DFT results

Formula & Case & Theory & Remark & ΔBE(Si 2p) vs. the interior mean of defect-free Si [eV] \\
\hline
SiO$_2$/Si(001) & Si atom (bonded to 3 O at 1.61 to 1.64 Å and 1 N at 1.71 Å; bonded to the added N; 3.2 Å into the amorphous SiO2 from the interface) at a Si dangling bond (backed by three O) with added NH2 (charge 0; 2.7 Å into the amorphous SiO2 from the interface) in a stack & r²SCAN ΔSCF on HSE06 geometries & atoms' shifts narrowly missed their lab check; one small model of the interface; the frozen core made Si's shifts 12% too large in test molecules; includes this model's interface dipole & 3.68 \\